Task: estimate the PET-OMat-S (machine-learned potential) result for neutral Nb on the Ta site in hafnium tantalum niobium carbide HfTa₂NbC₄ (space group C2/m) (32-atom supercell, referenced to the pure elements).
Answer: ΔEf 0.27 eV

Task: estimate the PBEsol result for a neutral vacant Se site (site 4 of 4) in lead tin selenide Pb₂SnSe₃ (space group P2/m) (24-atom supercell, referenced to the pure elements) (remark: doubtful).
Answer: ΔEf 2.15 eV

Q: What does PBE+D3 give for neutral Ge on the Sn site (site 2 of 2) in ordered Sn₀.₇₅Ge₀.₂₅O₂ (space group Immm) (24-atom supercell, referenced to the pure elements)?
A: The ΔEf is 0.58 eV.

Q: What does r²SCAN give for a neutral interstitial H atom in C₂HfSi (space group P6₃mc) (+0.8% biaxial strain in the (0001) plane of the ordered structure, 32-atom supercell, referenced to the pure elements)?
A: The ΔEf is 1.00 eV.